DFT results

TaSe2, sheet / DFT (PBE) / work function 5.4 eV
HfSe2, free-standing 2D crystal, constrained to the NbSe2 lattice / DFT (PBEsol) / work function 5.1 eV
MoSe2, sheet / HSE03 (remark: doubtful: this k-mesh is coarse for a metal) / work function 4.5 eV
NbSSe, free-standing 2D crystal, +4.5% in-plane uniaxial strain perpendicular to the shortest lattice vector / DFT-LDA (remark: doubtful) / work function 5.9 eV
NbSe2, free-standing 2D crystal / DFT (PBE) / work function 4.9 eV
Se6SnTaTi, free-standing 2D crystal / DFT (PBEsol) (remark: doubtful) / work function 5.4 eV
NbTe2, free-standing 2D crystal / r2SCAN meta-GGA / work function 4.7 eV
S2Se2SnTi, free-standing 2D crystal, constrained to the ZrSnSe2S2 lattice / DFT (PBEsol) (remark: doubtful) / work function 6.0 eV
SSe5Sn2Zr, free-standing 2D crystal, constrained to the TiSn2SSe5 lattice / rev-vdW-DF2 (remark: doubtful) / work function 5.9 eV
MoTe2, sheet, -1.6% biaxial strain in its plane / DFT (PBE) / work function 4.3 eV
HfSe5TeTi2, free-standing 2D crystal, constrained to the HfZr2Se5Te lattice / DFT (PBEsol) / work function 5.2 eV
C, free-standing 2D crystal, +1.5% in-plane biaxial strain / DFT (PBE) (remark: doubtful) / work function 4.5 eV